| Crystal | Case | Functional | Remark | Result |
|---|---|---|---|---|
| O3(ads) → O2(ads) + O(ads) on Ir(211) at a CH2CHCH2 precoverage of 1.8 nm⁻² | A = 1.09 nm² | rev-vdW-DF2 | this method missed its lab check on clean surfaces' barriers; no saddle, as the path falls straight to the products | peak energy of the proposed pathway relative to the adsorbed products at infinite separation 2.83 eV; apparent barrier along the proposed path, referenced to the gas-phase reactant -3.61 eV |
| reaction Si2H6* → 2 SiH3* on Si-terminated CoSi2(111) precovered with 2.7 Me-amd per nm² | 1.49 nm² cell, Me-amd: N,N'-dimethylacetamidinate | optB88-vdW//rev-vdW-DF2 | the same calculation in rev-vdW-DF2 missed its lab check on clean surfaces' barriers; the layer has a lower arrangement that the search missed; the layer rearranges into a lower form than its reference; no saddle, and the path may rise further | peak energy of the proposed pathway relative to the adsorbed products at infinite separation 2.54 eV |
| dissociation of adsorbed MoCl5 into adsorbed MoCl4 and Cl on Cl-precovered Mo(321) (7.2 Cl atoms per nm²) | A = 1.11 nm² | r²SCAN+rVV10//rev-vdW-DF2 | the same calculation in rev-vdW-DF2 missed its lab check on clean surfaces' barriers; the layer rearranges into a higher form than its reference, and a lower one may exist; an adsorbed state may be short-lived; it may split as it lands; the barrier may be too high, as the path starts above the reactants' lowest state; no saddle was found on the path | peak energy of the proposed pathway relative to the adsorbed products at infinite separation 2.33 eV |
| dissociation of adsorbed Si2H6 into adsorbed SiH3SiH2 and H on the I-covered, Si-terminated NbSi2(10-12) surface (5.2 I nm⁻²) | A = 1.53 nm² | RPBE//rev-vdW-DF2 | the layer rearranges into a higher form than its reference, and a lower one may exist; no saddle, as the path falls straight to the products | peak energy of the proposed pathway relative to the adsorbed products at infinite separation 0.68 eV |